First-principles data

[DFT (r2SCAN)] rhombohedral sodium bismuth sulfide (space group R3̄m): total (electronic + ionic) dielectric constant = 49.9
[DFT (r2SCAN)] triclinic lutetium scandium tungsten oxide Lu₅ScWO₁₂ (space group P1), using the YLu₅WO₁₂ cell parameters: total (electronic + ionic) dielectric constant = 28.3
[DFT (PBEsol)] rhombohedral scandium silver sulfide ScAgS₂ (space group R3̄m): total (electronic + ionic) dielectric constant = 13.1
[DFT (PBEsol)] kesterite Ag2ZnGeS4 (space group I-4) (remark: doubtful): total (electronic + ionic) dielectric constant = 10.6
[DFT (PBEsol)] tetragonal Mg₂SnGeP₄ (space group I4̄): total (electronic + ionic) dielectric constant = 12.1
[DFT (PBEsol)] monoclinic calcium metatantalate (space group C2/m): total (electronic + ionic) dielectric constant = 13.7 [observed: CaTa2O6 (phase not stated): static permittivity = 21.2 (microwave dielectric ceramic)]
[r2SCAN+D3(BJ)-ATM] monoclinic YAgSSe (space group P2₁): total (electronic + ionic) dielectric constant = 16.6
[DFT (PBEsol)] YPdP (space group F-43m) (remark: doubtful): total (electronic + ionic) dielectric constant = 18.7
[DFT (PBEsol)] KCa2InBr6 (space group R3), on the lattice of KSr2InBr6: total (electronic + ionic) dielectric constant = 11.1
[DFT (PBEsol)] monoclinic francium silver gold sulfide Fr₂AgAuS₂ (space group C2/m): total (electronic + ionic) dielectric constant = 8.2
[DFT (PBEsol)] CaAl2Si2O8 (space group P-3): total (electronic + ionic) dielectric constant = 6.6 [observed: CaAl2Si2O8 (anorthite, P-1): static permittivity = 6.9]
[DFT-LDA] monoclinic potassium rubidium aluminum sulfide KRbAl₂S₄ (space group Pm): total (electronic + ionic) dielectric constant = 7.9
[DFT (PBEsol)] Cu4ZrS4 (space group I-42m), -0.8% biaxial strain in the (110) plane: total (electronic + ionic) dielectric constant = 10.5
[DFT (PBEsol)] trigonal Zn₈Te₇S (space group P3m1) (remark: doubtful): total (electronic + ionic) dielectric constant = 11.1
[DFT (r2SCAN)] rhombohedral caesium niobate (space group R3m): total (electronic + ionic) dielectric constant = 10.8
[DFT (r2SCAN)] monoclinic Sr₂La₂O₂S₃ (space group C2/m): total (electronic + ionic) dielectric constant = 12.3
[r2SCAN+D3(BJ)-ATM] Sn2OFBr (space group Cmme), +1.8% shear strain between [010] and [001]: total (electronic + ionic) dielectric constant = 47.7
[DFT (PBEsol)] orthorhombic calcium bismuth oxide Ca₄Bi₆O₁₃ (space group Amm2): total (electronic + ionic) dielectric constant = 24.5
[DFT (PBEsol)] trigonal scandium indium aluminum nitride Sc₃InAl₂N₆ (space group P3̄m1): total (electronic + ionic) dielectric constant = 34.7
[DFT (PBEsol)] tetragonal Li₂AgPS₄ (space group I4̄2m): total (electronic + ionic) dielectric constant = 7.9
[DFT (PBEsol)] orthorhombic Al₂NP (space group Pmc2₁) (remark: doubtful): total (electronic + ionic) dielectric constant = 12.2
[DFT (r2SCAN)] triclinic Zn₄SeS₃F₄ (space group P1): total (electronic + ionic) dielectric constant = 5.4
[r2SCAN+D4] monoclinic Na₄AuI₂Cl (space group P2/m): total (electronic + ionic) dielectric constant = 7.4
[DFT (PBEsol)] Ga2Al2Te5Se (space group P1) (remark: doubtful): total (electronic + ionic) dielectric constant = 12.6